Simulation summary

At the r2SCAN+D4 level, monoclinic Ba4Tl3InP4 (Cm, no. 8) shows a harmonic mean of the directional hole effective masses of 0.517 m₀.
At the PBEsol level, Ag2SbAlTe4 (I-4) shows a harmonic mean of the directional hole effective masses of 0.410 m₀.
At the r2SCAN+D4+SOC level, monoclinic K2Li2ThS4 (C2/m, no. 12) (remark: doubtful) shows a harmonic mean of the directional hole effective masses of 4.456 m₀.
According to HSE06, KCuS (Pnma) (remark: doubtful) has a harmonic mean of the directional hole effective masses of 1.124 m₀.